First-principles data

SrFePuO5 (space group C2/c) / r2SCAN+U / magnetic moment per atom 0.00 μ_B/atom
orthorhombic LiCuNpO4 (space group Imma) / r2SCAN+U / saturation magnetisation μ_0M_s 0.13 T / Fermi-level spin polarization 93 %
beta-tungsten monoboride / r²SCAN / absorption cross section per particle volume (C_abs/V) for a small sphere immersed in water, 400 to 700 nm 14 μm²/μm³ / absorption cross section per particle volume (C_abs/V) for a small sphere immersed in water, 700 to 1350 nm 4.0 μm²/μm³
tetragonal LaZrZn2 (space group P4/mmm) / r²SCAN / plasma frequency 3.43 eV / rms electron group velocity at E_F 3.75 ×10⁵ m/s / ρλ 17.5 ×10⁻¹⁶ Ω m² / smallest principal plasma frequency 2.47 eV / largest intraband plasma frequency 3.82 eV / ρλ product along the best axis 14.5 ×10⁻¹⁶ Ω m²
tetragonal Sc3InAl2 (space group P4/mmm) / r²SCAN / unscreened plasma energy of the conduction electrons 3.32 eV / smallest eigenvalue of the unscreened plasma frequency tensor 2.09 eV / lowest plasmon energy 13.78 eV / solar absorptance at zero transmittance 45 % / visible light transmission (VLT) through a 10 nm film 28 % / width of the hyperbolic region 0.00 eV
BaSr3Ga (space group C2/m) / r²SCAN / single-crystal elastic constant C44 16.1 GPa / single-crystal elastic constant C55 7.9 GPa / single-crystal elastic constant C66 11.7 GPa / single-crystal elastic constant C15 0.3 GPa / single-crystal elastic constant C25 -1.9 GPa / single-crystal elastic constant C35 3.0 GPa
rhombohedral La6RhIrIn2 (space group R-3) / r²SCAN / La 5d electron count per atom (filled states) 2.0 / occupied La 5d band center relative to the Fermi level -2.00 eV / La 4f electron count per atom (filled states) 0.2 / occupied La 4f band center relative to the Fermi level -1.98 eV / Rh 4d electron count per atom (filled states) 8.3 / occupied Rh 4d band center relative to the Fermi level -3.21 eV
orthorhombic CsYbInTe3 (space group Cmcm) / r2SCAN+rVV10 / current spin polarization 26 %